DFT results

Crystal, Case, Functional, Remark, d(O–Si) [angstrom], O–Si bond length to the adsorbate [angstrom]
(101)-oriented α-cristobalite SiO2 with a single-silanol surface concentration of 4.9 × 10¹⁴ cm⁻², "surface O atom (bonded to Si, and to Si of the adsorbate; 0.3 Å below the adsorbate-free surface's top heavy atom) beside the adsorbed product of the step O-Si(OEt)3* → O-SiH(OEt)2* + MeCH=O (earlier: Si(OEt)4 binds at O-H and loses OEt as EtOH), coverage 0.61 × 10¹⁴ cm⁻²", r2SCAN+rVV10, the product may have lower forms, 1.62, 1.61